trigonal Ge6SiSn5 (P3m1), -2% biaxial strain parallel to (0001) / GFN1-xTB (tight binding) / ΔE vs. the undeformed cell 7.959 meV atom⁻¹ / mean biaxial stress (tension positive) -2.230 GPa
monoclinic Ge3SiTa2 (C2) / LAK / N(E) within ~0.2 eV of E_F 0.255 states/eV per atom
orthorhombic O4SiTi (Cmmm), using the GeSiO4 cell parameters / PBEsol / computed band-gap energy 1.1 eV
cubic Co7Sn (Fm-3m) / MACE-MPA-0 (machine-learned potential) (remark: without LO-TO splitting) / ω_max(Γ) 288 1/cm